* a-SiO2 (4.1 OH/nm²), reaction C6H4N3* + H* → benzotriazole at a full inhibitor layer of benzotriazole (bound by benzotriazole + OH* → C6H4N3* + H2O; 2.1 per nm²), 1.45 nm² cell: transition-state theory on r2SCAN+rVV10 (remark: this method missed its lab check on layers' densities and losses; one patch of a glass that a learned potential made; the saddle covers only part of the step; the slab has a lower form) log10(net TOF / s⁻¹) at 150 °C, without competing reactions -13.6, log10(net TOF / s⁻¹) at 250 °C, without competing reactions -7.5, log10(net TOF / s⁻¹) at 350 °C, without competing reactions -3.4, log10(net TOF / s⁻¹) at 450 °C, without competing reactions -0.5
* amorphous InGaZnO4, O atom (bonded to 2 In and 1 Ga at 1.84 to 2.12 Å), defect-free, quenched sample 8: r²SCAN (remark: such values missed their lab check; a learned potential made the glass) ¹⁷O QCC (C_Q) 5.41 MHz, electric-field-gradient (EFG) asymmetry η 0.23